| Crystal | Theory | Energy from the start [eV] |
|---|---|---|
| Si: the Si(001) surface with 4 N and 2 H added, structure acaff8 | PBEsol | -5.52 |